Simulation summary

PET-MAD-S 1.6+D3(BJ) (machine-learned potential) run on FrZnI3 (space group Cmc2_1) finished: shear modulus (Hill average) = 6.53 GPa, Young's modulus (Hill average) = 16.33 GPa, Poisson's ratio (Hill average) = 0.250, longitudinal speed of sound in a polycrystal = 1.927 km/s, transverse speed of sound in a polycrystal = 1.113 km/s, elastic Debye temperature = 105.7 K
PET-MAD-S 1.6 (machine-learned potential) run on MgZr2N (space group R3m) finished: shear modulus (Hill average) = 47.90 GPa, Young's modulus (Hill average) = 123.1 GPa, elastic constant C11 = 191.6 GPa, elastic constant C12 = 61.74 GPa, elastic constant C13 = 50.05 GPa, elastic constant C33 = 156.2 GPa